Q: What does DFT (r2SCAN) give for Al3 Co4 Nb1 in I4/mmm (+2% biaxial strain in the (001) plane, other dimensions held)?
A: The DOS near EF (about ±0.2 eV) is 0.321 states/eV per atom, the spin polarisation of the electronic states near the Fermi level is 36.20 %, the highest spin moment of any atom is 0.795 Bohr magnetons, the E(ε) − E(0) is 12.59 meV/atom and the mean in-plane stress (negative in compression) is 8.076 GPa.

Q: What does DFT-PBEsol give for Na6O2ClBr in Cmmm?
A: The density is 2.573 g cm⁻³, the average nearest-neighbor distance is 2.437 angstrom, the unit-cell edge length a is 9.027 angstrom, the unit cell dimension b is 9.035 angstrom, the c is 4.516 angstrom and the ⟨d⟩ from the Na site to its 2 NNs is 2.258 angstrom.

Task: estimate the DFT (LDA) result for TiSeS4 in P2/m (-2.4% biaxial strain in the (100) plane).
Answer: median ħω of optical transitions 1.915 eV

Task: estimate the DFT (r2SCAN) result for Cd2 Pb3 S6 Sn1 in P3m1 (remark: doubtful: it includes the strain energy of another functional's geometry).
Answer: ΔHf -0.63 eV atom⁻¹

Task: estimate the N12 result for delafossite PdCoO2 in R-3m (+3.6% shear strain between [1-100] and [0001]).
Answer: DOS near EF (about ±0.2 eV) 0.197 states/eV per atom, mean Fermi speed 4.335 10⁵ m/s, E(ε) − E(0) 2.365 meV/atom and shear stress σs 2.150 GPa

Task: estimate the MACE-MPA-0 (machine-learned potential) result for O4 Sr2 W1 in I4/mmm (+1% biaxial strain in the (100) plane).
Answer: average volume per atom 15.0 A^3/atom

Task: estimate the DFT (r2SCAN) result for B4 Ni1 in R-3m (+1.6% biaxial strain in the (0001) plane).
Answer: average volume per atom 7.4 A^3/atom

Q: What does DFT-PBEsol give for Co2Pt2Ni3 in C2/m (+1.6% uniaxial strain along [010])?
A: The average volume per atom is 11.9 A^3/atom.